Calculations on Ta₃Te₂ in I4/mmm with LDA (VWN) yield a mean density of states in a window of roughly ±0.4 eV centred on EF of 0.559 states/eV per atom.
Calculations on MoAlSb in I4mm with SG4 yield a mean density of states in a window of roughly ±0.4 eV centred on EF of 0.173 states/eV per atom.
Calculations on MgAl in Cmmm (on the lattice of MgZn) with r²SCAN yield a mean density of states in a window of roughly ±0.4 eV centred on EF of 0.338 states/eV per atom, a free-carrier plasma energy averaged over all directions of 8.640 eV and a ρ × λ (directional average) of 8.184 10⁻¹⁶ Ω m².
With PBEsol+SOC, we obtain for Ni2InF8 in C2/m (remark: not the ground state) a mean density of states in a window of roughly ±0.4 eV centred on EF of 0.666 states/eV per atom, a largest local magnetic moment (spin contribution) of 1.329 Bohr magnetons and a magnitude of the largest atomic orbital magnetic moment of 0.150 Bohr magnetons.
With r²SCAN, we obtain for Sc2CoGa in P4/mmm a mean density of states in a window of roughly ±0.4 eV centred on EF of 0.438 states/eV per atom, a spin polarization P close to the Fermi level of 19.16 % and a largest local magnetic moment (spin contribution) of 1.486 Bohr magnetons.
With r²SCAN, we obtain for Hf5ZrAuSn in Pmm2 a mean density of states in a window of roughly ±0.4 eV centred on EF of 0.770 states/eV per atom, a maximum zone-centre phonon frequency ω_max of the modelled cell of 244.7 cm^-1 and a ΔH_mix relative to Zr₆AuSn (Pm3̄) and Hf₆AuSn (Pm3̄) of 2.150 meV atom⁻¹.
With PBEsol, we obtain for IrGe in Pnma a mean density of states in a window of roughly ±0.4 eV centred on EF of 0.527 states/eV per atom.
With r²SCAN, we obtain for Ti2NiPd2 in Cm (remark: doubtful: it relaxed to a cell whose proportions differ from the given one's by over 8%) a mean density of states in a window of roughly ±0.4 eV centred on EF of 0.770 states/eV per atom, a modulus of rigidity (Hill average) of 43.03 GPa, a Young's modulus (Voigt–Reuss–Hill average) of 119.1 GPa, a maximum zone-centre phonon frequency ω_max of the modelled cell of 296.5 cm^-1, a ΔH_mix relative to Ti₂Ni₃ (C2/m) and Ti₂Pd₃ (C2/m) of 21.35 meV atom⁻¹ and a VRH Poisson's ratio of 0.384.
With LDA (VWN), we obtain for Ag₃AlTi₄ in I4/mmm a mean density of states in a window of roughly ±0.4 eV centred on EF of 1.206 states/eV per atom.
Calculations on AgAu₃Pd₆Sn₂ in Cm with LDA yield a mean density of states in a window of roughly ±0.4 eV centred on EF of 0.310 states/eV per atom.
Calculations on Au₄Mo₃Ru₄Ta in Imm2 with r²SCAN yield a mean density of states in a window of roughly ±0.4 eV centred on EF of 0.667 states/eV per atom and a maximum zone-centre phonon frequency ω_max of the modelled cell of 238.2 cm^-1.
With r²SCAN, we obtain for CoFe₂Ni₅ in P2/m a mean density of states in a window of roughly ±0.4 eV centred on EF of 0.662 states/eV per atom, a spin polarization P close to the Fermi level of -58.63 %, a maximum zone-centre phonon frequency ω_max of the modelled cell of 286.6 cm^-1, a largest local magnetic moment (spin contribution) of 3.104 Bohr magnetons and a ΔH_mix relative to Co₃Ni₅ (P2/m) and Fe₃Ni₅ (P2/m) of -38.21 meV atom⁻¹.
With r²SCAN, we obtain for SrMg6In2 in P4/mmm a mean density of states in a window of roughly ±0.4 eV centred on EF of 0.386 states/eV per atom and a maximum zone-centre phonon frequency ω_max of the modelled cell of 246.2 cm^-1.
With rVV10, we obtain for NbSe₇TeW₃ in P3m1 a mean density of states in a window of roughly ±0.4 eV centred on EF of 0.297 states/eV per atom, a modulus of rigidity (Hill average) of 30.37 GPa, a Young's modulus (Voigt–Reuss–Hill average) of 75.63 GPa, a C11 of 157.3 GPa, a C12 of 38.62 GPa and a C13 of 13.83 GPa.
Calculations on Au₄Nb in C2/m with BEEF-vdW yield a mean density of states in a window of roughly ±0.4 eV centred on EF of 0.832 states/eV per atom.
Calculations on rock-salt ScN in Fm-3m with LDA yield a mean density of states in a window of roughly ±0.4 eV centred on EF of 0.045 states/eV per atom.
Calculations on Ga6N2P3As in P3m1 with PBEsol yield a mean density of states in a window of roughly ±0.4 eV centred on EF of 0.067 states/eV per atom.
With PBEsol, we obtain for Fe₃Ta₂V in R3̄m a mean density of states in a window of roughly ±0.4 eV centred on EF of 1.213 states/eV per atom, a spin polarization P close to the Fermi level of -12.03 %, a modulus of rigidity (Hill average) of 97.84 GPa, a Young's modulus (Voigt–Reuss–Hill average) of 258.2 GPa, a C11 of 413.5 GPa and a C12 of 169.8 GPa.
With vdW-DF3-opt1, we obtain for BaSbSc in P4/nmm (remark: doubtful: the average over energy may be far from the value at the Fermi level itself, and can even change the other way) a mean density of states in a window of roughly ±0.4 eV centred on EF of 1.371 states/eV per atom.
With LDA, we obtain for PdPtZn₁₀ in C2/m a mean density of states in a window of roughly ±0.4 eV centred on EF of 0.239 states/eV per atom.
With r2SCAN-L, we obtain for AlAsB₃N₃ in Pm a mean density of states in a window of roughly ±0.4 eV centred on EF of 0.149 states/eV per atom.
With AM05, we obtain for Au₂GaLaZn in F222 a mean density of states in a window of roughly ±0.4 eV centred on EF of 0.595 states/eV per atom.
Calculations on MnFeZnAl3 in I4/mmm (on the lattice of MnFeAgAl3) with PBEsol+SOC yield a mean density of states in a window of roughly ±0.4 eV centred on EF of 0.767 states/eV per atom, a largest local magnetic moment (spin contribution) of 1.945 Bohr magnetons and a magnitude of the largest atomic orbital magnetic moment of 0.033 Bohr magnetons.
Calculations on TaNbCo4Al6 in I4/mmm with PBEsol yield a mean density of states in a window of roughly ±0.4 eV centred on EF of 0.523 states/eV per atom.
With HSE06, we obtain for HfP₆Sc₃Ti₂ in C2/m a mean density of states in a window of roughly ±0.4 eV centred on EF of 0.357 states/eV per atom.
Calculations on Fe₃Ni₂ in I4/mmm with r²SCAN yield a mean density of states in a window of roughly ±0.4 eV centred on EF of 0.675 states/eV per atom, a spin polarization P close to the Fermi level of -59.16 %, a maximum zone-centre phonon frequency ω_max of the modelled cell of 328.1 cm^-1 and a largest local magnetic moment (spin contribution) of 2.963 Bohr magnetons. Experimentally, Fe0.6Ni0.4 (alloy, Fm-3m) has an ordered moment of 2.44 μB (polycrystal, for Fe, 298 K, disordered, neutron scattering).
With revTPSS, we obtain for GeSi9C2 in Pmm2 a mean density of states in a window of roughly ±0.4 eV centred on EF of 0.064 states/eV per atom.
With AM05, we obtain for In4Au4BiSb3 in P-43m (on the lattice of In4Ni4BiSb3) a mean density of states in a window of roughly ±0.4 eV centred on EF of 0.442 states/eV per atom.
Calculations on Mo3Ge2Sn in P3m1 with HSE06 yield a mean density of states in a window of roughly ±0.4 eV centred on EF of 0.392 states/eV per atom, a spin polarization P close to the Fermi level of 5.18 % and a largest local magnetic moment (spin contribution) of 2.847 Bohr magnetons.
With optB88-vdW, we obtain for AlAs₂Ga₂Sb in C222 a mean density of states in a window of roughly ±0.4 eV centred on EF of 0.355 states/eV per atom.
With r2SCAN+rVV10, we obtain for HfN₃NbV in P312 a mean density of states in a window of roughly ±0.4 eV centred on EF of 0.315 states/eV per atom, a spin polarization P close to the Fermi level of -43.95 % and a largest local magnetic moment (spin contribution) of 1.539 Bohr magnetons.
Calculations on La₃TlZn₂ in P3̄m1 with r²SCAN yield a mean density of states in a window of roughly ±0.4 eV centred on EF of 0.935 states/eV per atom.